DFT results

| Crystal | Symmetry | Case | Method | Remark | Result |
|---|---|---|---|---|---|
| calcium fluoride | Fm3̄m | sulfur-on-fluorine substitution, using elemental reference phases for the atomic chemical potentials | HSE06 hybrid DFT | an unsure finite-size correction; not checked against measurements | formation energy at the VBM for charge state +5 -4.15 eV |
| 2H-tungsten diselenide | P6₃/mmc | interstitial sodium, under the most favourable growth conditions for the dopant, Δμ_Na = -1.42 eV relative to the elemental phase | r²SCAN+rVV10 with HSE06 band edges + a hydrogenic model with r²SCAN's band mass | a lower state may be missing; not checked against measurements | formation energy at the VBM for charge state 0 2.09 eV |
| monoclinic HfO2 | P21/c | Re on Hf's site, in the growth that favours it most, with chemical potentials relative to the elements of 0 eV for Re and -6.48 eV for Hf | r²SCAN with HSE06 band edges | not checked against measurements | formation energy at the VBM for charge state -3 15.55 eV; energy of defect formation with the Fermi level at the gap centre 1.27 eV |
| α-quartz GeO2 | P3121 | Al on Ge's site, in the growth that favours it most, with chemical potentials relative to the elements of -6.76 eV for Al and -3.08 eV for Ge | r²SCAN with HSE06 band edges | not converged with the cell's size; not checked against measurements | formation energy at the VBM for charge state +3 -0.82 eV |
| zinc-blende InP | F-43m | interstitial Si, with the pure elements as reservoirs | HSE06 hybrid DFT | a lower state may be missing; the guest may have taken a host atom's site; not checked against measurements | formation energy at the VBM for charge state +4 1.49 eV; formation energy at the VBM for charge state 0 4.10 eV |
| t-zirconia | - | interstitial fluorine, under the most favourable growth conditions for the dopant, Δμ_F = -2.83 eV relative to the elemental phase | r²SCAN with HSE06 band edges | a lower state may be missing; not checked against measurements | formation energy at the VBM for charge state +3 -2.62 eV; formation energy at the VBM for charge state +1 0.28 eV; formation energy at the VBM for charge state 0 3.22 eV; formation energy at the VBM for charge state -1 4.20 eV; energy of defect formation with the Fermi level at the gap centre 1.34 eV |
| corundum (alumina) | - | zinc-on-aluminum substitution, at the chemical-potential limit giving the lowest formation energy, Δμ(Zn) = -2.65 eV, Δμ(Al) = -6.62 eV (elemental references) | r²SCAN with HSE06 band edges | not checked against measurements | formation energy at the VBM for charge state -1 4.18 eV; energy of defect formation with the Fermi level at the gap centre 0.12 eV |
| cubic dysprosium oxide | - | arsenic-on-dysprosium substitution, 8a site, 6-fold coordinated by O, average neighbour distance 2.28 Å, at the chemical potentials giving the lowest formation energy, μ_As = 0 eV and μ_Dy = -5.84 eV referenced to the elements | r²SCAN with HSE06 band edges | the guest's 4f shell is frozen; not checked against measurements | formation energy at the VBM for charge state +2 -3.29 eV; formation energy at the VBM for charge state +1 -0.28 eV; formation energy at the VBM for charge state 0 1.64 eV; formation energy at the VBM for charge state -1 6.43 eV; formation energy at the VBM for charge state -2 10.38 eV; energy of defect formation with the Fermi level at the gap centre 1.64 eV |
| 2H-WS2 | P63/mmc | Bi on W's site, in the growth that favours it most, with chemical potentials relative to the elements of -1.13 eV for Bi and -2.74 eV for W | r²SCAN+rVV10 with HSE06 band edges | a lower state may be missing; not checked against measurements | formation energy at the VBM for charge state 0 4.83 eV |
| B-niobium pentoxide | - | interstitial arsenic, under the most favourable growth conditions for the dopant, Δμ_As = 0 eV relative to the elemental phase | r²SCAN with HSE06 band edges | a lower state may be missing; an unsure finite-size correction; not checked against measurements | formation energy at the VBM for charge state +5 -11.91 eV; energy of defect formation with the Fermi level at the gap centre -1.76 eV |
| diamond (carbon) | - | magnesium at a substitutional site, at the chemical-potential limit giving the lowest formation energy, Δμ(Mg) = -0.03 eV, Δμ(C) = 0.12 eV (elemental references) | r²SCAN with HSE06 band edges | not converged with the cell's size; not checked against measurements | formation energy at the VBM for charge state +2 10.01 eV; formation energy at the VBM for charge state +1 9.94 eV; formation energy at the VBM for charge state 0 11.42 eV; formation energy at the VBM for charge state -1 13.67 eV; energy of defect formation with the Fermi level at the gap centre 11.02 eV |
| hexagonal La2O3 | P-3m1 | Nb on La's site, in the growth that favours it most, with chemical potentials relative to the elements of 0 eV for Nb and -2.14 eV for La | r²SCAN with HSE06 band edges | not checked against measurements | formation energy at the VBM for charge state +2 -5.62 eV; formation energy at the VBM for charge state +1 -1.85 eV; formation energy at the VBM for charge state 0 2.43 eV; formation energy at the VBM for charge state -1 6.74 eV; formation energy at the VBM for charge state -2 11.58 eV; energy of defect formation with the Fermi level at the gap centre -0.34 eV |
| 3C-silicon carbide | F4̄3m | rhodium-on-silicon substitution, at the chemical-potential limit giving the lowest formation energy, Δμ(Rh) = -1.1 eV, Δμ(Si) = -0.59 eV (elemental references) | r²SCAN with HSE06 band edges + a polaron self-interaction correction | not checked against measurements | formation energy at the VBM for charge state 0 4.60 eV |
| zinc-blende boron phosphide | - | sodium-on-boron substitution, at the chemical-potential limit giving the lowest formation energy, Δμ(Na) = -0.43 eV, Δμ(B) = -0.37 eV (elemental references) | r²SCAN with HSE06 band edges | not converged with the cell's size; not checked against measurements | formation energy at the VBM for charge state +2 5.71 eV; formation energy at the VBM for charge state +1 5.86 eV; formation energy at the VBM for charge state 0 6.54 eV; formation energy at the VBM for charge state -1 7.97 eV; formation energy at the VBM for charge state -2 9.92 eV; energy of defect formation with the Fermi level at the gap centre 6.54 eV |
| ordered Ga₀.₁₂₅Al₀.₈₇₅N | Cm | arsenic-on-nitrogen substitution, ordered alloy, 2a site coordinated by 3 Al and 1 Ga at an average distance of 1.91 Å, under the growth conditions most favorable for this defect, Δμ_As = -0.9 eV and Δμ_N = -1.3 eV relative to the elemental phases | r²SCAN with HSE06 band edges + a polaron self-interaction correction | not checked against measurements | formation energy at the VBM for charge state +1 3.66 eV |
| rhombohedral molybdenum disulfide | - | germanium-on-sulfur substitution, 3a site, 3-fold coordinated by Mo, average neighbour distance 2.40 Å, at the chemical potentials giving the lowest formation energy, μ_Ge = -0.18 eV and μ_S = -1.4 eV referenced to the elements | r²SCAN+rVV10 with HSE06 band edges | not converged with the cell's size; not checked against measurements | formation energy at the VBM for charge state 0 2.16 eV |
| zinc-blende GaAs | F-43m | Si on As's site, in the growth that favours it most, with chemical potentials relative to the elements of 0 eV for Si and -0.9 eV for As | r²SCAN with HSE06 band edges + a hydrogenic model with r²SCAN's band mass | not checked against measurements | formation energy at the VBM for charge state 0 0.92 eV |
| ZnInGaO4 | R3m | P on Ga's site, in the growth that favours it most, with chemical potentials relative to the elements of -1.35 eV for P and -0.8 eV for Ga | r²SCAN with HSE06 band edges + a hydrogenic model with r²SCAN's band mass | not checked against measurements | formation energy at the VBM for charge state +1 -0.18 eV; formation energy at the VBM for charge state 0 2.82 eV |
| Al₃N₄Y | Cm | titanium-on-aluminum substitution, ordered alloy, Wyckoff position 2a, neighbors: 4 N, mean distance 1.95 Å, optimal growth conditions for incorporation on this site, element-referenced chemical potentials Ti: -1.06 eV, Al: -0.42 eV | r²SCAN with HSE06 band edges | the host itself is unstable; the chemical potentials are unsure; not checked against measurements | formation energy at the VBM for charge state +1 -2.10 eV; formation energy at the VBM for charge state -1 4.83 eV; energy of defect formation with the Fermi level at the gap centre -0.25 eV |
| zinc-blende Ge₀.₅Si₀.₅ | F4̄3m | lead-on-germanium substitution, at the chemical-potential limit giving the lowest formation energy, Δμ(Pb) = 0 eV, Δμ(Ge) = 0 eV (elemental references) | r²SCAN with HSE06 band edges | not checked against measurements | formation energy at the VBM for charge state 0 1.28 eV; energy of defect formation with the Fermi level at the gap centre 1.28 eV |
| 1T-HfS2 | P-3m1 | As on Hf's site, in the growth that favours it most, with chemical potentials relative to the elements of -0.2 eV for As and -5.1 eV for Hf | r²SCAN+rVV10 with HSE06 band edges | not checked against measurements | formation energy at the VBM for charge state -1 1.42 eV; energy of defect formation with the Fermi level at the gap centre 0.49 eV |
| zinc-blende AlAs | F-43m | Br on As's site, in the growth that favours it most, with chemical potentials relative to the elements of -1.67 eV for Br and -1.25 eV for As | r²SCAN with HSE06 band edges | not checked against measurements | formation energy at the VBM for charge state +2 -0.32 eV; formation energy at the VBM for charge state +1 1.26 eV; formation energy at the VBM for charge state 0 3.11 eV; formation energy at the VBM for charge state -1 5.44 eV; formation energy at the VBM for charge state -2 7.84 eV; energy of defect formation with the Fermi level at the gap centre 1.77 eV |
| monoclinic As2Se3 | P21/c | interstitial C, in the growth that favours it most, with chemical potentials relative to the elements of 0 eV for C | r²SCAN+rVV10 with HSE06 band edges | a lower state may be missing; an unsure finite-size correction; not checked against measurements | formation energy at the VBM for charge state +4 2.95 eV |
| orthorhombic Sb2Se3 | Pnma | Si on Sb's site, on the 4c site with 5 Se neighbours at a mean 2.84 Å, in the growth that favours it most, with chemical potentials relative to the elements of -0.54 eV for Si and 0 eV for Sb | r²SCAN+rVV10 with HSE06 band edges | a lower state may be missing; not checked against measurements | formation energy at the VBM for charge state +1 0.20 eV; formation energy at the VBM for charge state 0 1.34 eV; energy of defect formation with the Fermi level at the gap centre 0.90 eV |